{"formula": "am-InGaZnO4", "case": "Ga atom (bonded to 5 O; 3.60 Å from the defect) at an O vacancy holding one H (charge -1; as H on metal; the missing O was bonded to 2 In and 2 Zn; nearest metals Zn at 1.6 Å, Zn at 2.2 Å, In at 2.3 Å, In at 2.6 Å and Zn at 3.1 Å)", "xc": "LAK on r²SCAN geometries", "remark": "such values missed their lab check; a learned potential made the glass; it may ionize in a larger cell; metals trap two of the electrons, and in HSE06 such forms are almost never as stable as charge +1; includes a lasting rearrangement of the glass", "quadrupole coupling C_Q of ⁷¹Ga [MHz]": 14.2}